{"compound": "Y3PtIn3Sn2", "space_group": "P-62m", "system": "(10-10) surface, 13.0 Å film", "method": "PBEsol", "density of states within about 0.2 eV of the Fermi energy [states/eV per atom]": 0.380}
{"compound": "HfFeGe", "space_group": "I4/mmm", "system": "(001) surface, 6.6 Å film", "method": "optB86b-vdW", "density of states within about 0.2 eV of the Fermi energy [states/eV per atom]": 0.963, "spin polarization near the Fermi level [%]": 30.11, "largest local spin magnetic moment μ_spin [Bohr magnetons]": 1.762}
{"compound": "(10-11) Ca4Pt2Pd surface", "space_group": "R-3m, no. 166", "system": "8.3 Å film", "method": "HSE06", "density of states within about 0.2 eV of the Fermi energy [states/eV per atom]": 0.378}
{"compound": "Ca3PdGa3Ge2", "space_group": "P-62m", "system": "(10-10) surface, 6.0 Å film", "method": "MS-PBEl", "density of states within about 0.2 eV of the Fermi energy [states/eV per atom]": 0.828}
{"compound": "Rh2ZnGe", "space_group": "Fm-3m, no. 225", "method": "r²SCAN", "density of states within about 0.2 eV of the Fermi energy [states/eV per atom]": 0.469, "average electron speed at the Fermi level [10⁵ m/s]": 4.244}
{"compound": "IrCoPtAl", "space_group": "P4mm, no. 99", "method": "PBEsol", "density of states within about 0.2 eV of the Fermi energy [states/eV per atom]": 0.826, "average electron speed at the Fermi level [10⁵ m/s]": 3.116, "spin polarization near the Fermi level [%]": -49.50, "arithmetic mean of the Voigt and Reuss shear moduli [GPa]": 106.4, "Young's modulus (Voigt–Reuss–Hill average) [GPa]": 278.5, "elastic constant C11 [GPa]": 430.2}
{"compound": "IrCo2AgAl4", "space_group": "R-3m, no. 166", "method": "PBEsol", "density of states within about 0.2 eV of the Fermi energy [states/eV per atom]": 0.647, "arithmetic mean of the Voigt and Reuss shear moduli [GPa]": 32.56, "Young's modulus (Voigt–Reuss–Hill average) [GPa]": 92.05, "elastic constant C11 [GPa]": 291.0, "elastic constant C12 [GPa]": 143.5, "elastic constant C13 [GPa]": 109.4}
{"compound": "(100) BaMg2AgGa surface", "space_group": "I4mm, no. 107", "system": "4.7 Å film", "method": "r²SCAN", "remark": "doubtful", "density of states within about 0.2 eV of the Fermi energy [states/eV per atom]": 0.624}
{"compound": "Ta5Ru3", "space_group": "P4/mmm", "method": "HSE06", "density of states within about 0.2 eV of the Fermi energy [states/eV per atom]": 0.860}
{"compound": "(11-20) BaRhCu2 surface", "space_group": "R3m, no. 160", "system": "6.4 Å film", "method": "PBEsol", "density of states within about 0.2 eV of the Fermi energy [states/eV per atom]": 0.585}
{"compound": "(10-10) BaRh2In surface", "space_group": "R-3m, no. 166", "system": "8.0 Å film", "method": "HISS", "density of states within about 0.2 eV of the Fermi energy [states/eV per atom]": 0.310}
{"compound": "SrAgIn2", "space_group": "R-3m, no. 166", "method": "PBEsol", "density of states within about 0.2 eV of the Fermi energy [states/eV per atom]": 0.483, "average electron speed at the Fermi level [10⁵ m/s]": 5.850, "arithmetic mean of the Voigt and Reuss shear moduli [GPa]": 18.92, "Young's modulus (Voigt–Reuss–Hill average) [GPa]": 49.26, "elastic constant C11 [GPa]": 89.36, "elastic constant C12 [GPa]": 32.49}